Rb6O2Se in C2/m by r2SCAN+rVV10 -> mh* (∥ b) 3.2 m₀, hole effective mass along [100] 9.8 m₀
Ag2Hg2Te3O12 in P21/c by DFT (r2SCAN) -> mh* (∥ b) 2.8 m₀, hole effective mass at 6° from the c axis 11 m₀, m* of holes at 6° from the normal to (100) 29 m₀
In2HfF6 in P-3m1 by r2SCAN+rVV10 -> hole effective mass in the ab plane 3.6 m₀, hole effective mass along the c axis 11 m₀
Na2VCl5 in C2/m by r2SCAN+U+rVV10 -> mh* (∥ b) 40 m₀
TlFe(PO4)2 in I-4m2 by r2SCAN+U -> hole effective mass in the ab plane 3.0 m₀, hole effective mass along the c axis 9.4 m₀
PrGeBO5 in P3_1 by DFT (r2SCAN) -> hole effective mass along the c axis 1.1 m₀
RbTlS3 in P2_1 by r2SCAN+rVV10 -> hole effective mass along [100] 0.60 m₀, mh* (∥ b) 4.2 m₀, mh* (⊥ ab plane) 4.7 m₀
Sm2Te3 in Pnma by r2SCAN+rVV10 -> hole effective mass along the c axis 0.37 m₀, hole effective mass along [100] 0.56 m₀, mh* (∥ b) 1.6 m₀
(NH4)2SrFe(CN)6·2H2O in C2/c by r2SCAN+rVV10 -> hole effective mass mh* at 16° from [100] 7.5 m₀, mh* (∥ b) 12 m₀, effective mass of holes at 16° to the ab-plane normal 16 m₀
MnPd2O6 in Pnnm by DFT (r2SCAN) -> mh* (∥ b) 5.2 m₀, hole effective mass along [100] 7.6 m₀, hole effective mass along the c axis 12 m₀
NaTcCl4 in P-1 by r2SCAN+rVV10 -> m* of holes at 22° from the normal to (100) 2.6 m₀, effective mass of holes at 25° to the ab-plane normal 4.7 m₀, hole effective mass mh* at 17° from [010] 19 m₀
TlTmGeCl6 in P312 by r2SCAN+rVV10 -> hole effective mass in the ab plane 2.1 m₀, hole effective mass along the c axis 2.3 m₀
C7H9NOS in P21/c by r2SCAN+rVV10 -> m* of holes at 11° from the normal to (100) 3.5 m₀, mh* (∥ b) 49 m₀
Li3Pm2DyS6 in C2/m by DFT (r2SCAN) -> mh* (⊥ ab plane) 0.45 m₀, mh* (∥ b) 2.3 m₀, hole effective mass along [100] 2.4 m₀
FrLaS2 in P6_3/mmc by r2SCAN+rVV10 -> hole effective mass in the ab plane 3.3 m₀, hole effective mass along the c axis 2.2 m₀
Na2BiAtO6 in P2_1/c by DFT (r2SCAN) -> mh* (∥ b) 0.70 m₀, hole effective mass along [100] 1.0 m₀, mh* (⊥ ab plane) 6.3 m₀
Ba2CrNbO6 in P6_3/mmc by r2SCAN+U -> hole effective mass in the ab plane 5.1 m₀, hole effective mass along the c axis 47 m₀
Tl2SnClF5 in I4mm by r2SCAN+rVV10 -> hole effective mass in the ab plane 1.0 m₀, hole effective mass along the c axis 16 m₀
YAg(SO4)2 in P2_1/m by DFT (r2SCAN) -> mh* (∥ b) 0.85 m₀, hole effective mass along [100] 4.7 m₀
SrLaMgTaO6 in Pc by DFT (r2SCAN) -> m* of holes at 5° from the normal to (100) 6.1 m₀, mh* (∥ b) 6.5 m₀, hole effective mass at 5° from the c axis 8.2 m₀
orthorhombic Eu2TiO5 by DFT (r2SCAN) -> mh* (∥ b) 3.7 m₀, hole effective mass along [100] 8.5 m₀, hole effective mass along the c axis 8.9 m₀
GdPtSbO6 in P312 by DFT (r2SCAN) -> hole effective mass in the ab plane 3.4 m₀, hole effective mass along the c axis 2.3 m₀
C2H6ClN5 in P2_12_12_1 by r2SCAN+rVV10 -> hole effective mass along the c axis 7.0 m₀, mh* (∥ b) 7.8 m₀, hole effective mass along [100] 33 m₀
Li2YNpS4 in P2/m by DFT (r2SCAN) -> mh* at 12° from [10−1] 1.9 m₀, mh* at 14° from [101] 5.7 m₀, mh* (∥ b) 9.0 m₀
Bi2Au5F21 in P-1 by DFT (r2SCAN) -> m* of holes at 4° from the normal to (100) 11 m₀, hole effective mass at 2° from the c axis 24 m₀
C4H21NO6 in P21/m by r2SCAN+rVV10 -> hole effective mass along [100] 3.3 m₀, mh* (∥ b) 12 m₀
C11H10O5 in P2_1 by r2SCAN+rVV10 -> mh* (∥ b) 2.3 m₀, hole effective mass along [100] 9.7 m₀
AlTaO4 in P2_1/c by DFT (r2SCAN) -> hole effective mass at 17° from the c axis 1.7 m₀, mh* (∥ b) 2.0 m₀, m* of holes at 17° from the normal to (100) 5.4 m₀
FrLi3Te2 in C2/m by r2SCAN+rVV10 -> effective mass of holes at 3° to the ab-plane normal 0.52 m₀, mh* (∥ b) 2.3 m₀, hole effective mass mh* at 3° from [100] 2.8 m₀
HfTeO5 in C2/c by DFT (r2SCAN) -> mh* (∥ b) 1.6 m₀, mh* (⊥ bc plane) 1.7 m₀, hole effective mass along the c axis 4.9 m₀
AgBiCuF6 in C2/c by DFT (r2SCAN) -> mh* (∥ b) 4.2 m₀, mh* at 12° from [10−1] 6.7 m₀, mh* at 13° from [101] 17 m₀
Rb2SeS in Cmcm by r2SCAN+rVV10 -> hole effective mass along [100] 0.60 m₀, hole effective mass along the c axis 2.0 m₀, mh* (∥ b) 4.0 m₀